G0W0+BSE run on ScNbO4 (Cmmm, orthorhombic), [100] axis strained uniaxially by +1.6% finished: Eb^exc of the direct-exciton ground state = 0.574 eV, n at 589 nm including e–h interaction = 2.389
PET-OMat-S (machine-learned potential) run on SrTi2HfO6 (P-6m2) finished: lowest Γ-point phonon frequency excluding acoustic modes (imaginary reported as negative) = -403.6 cm-1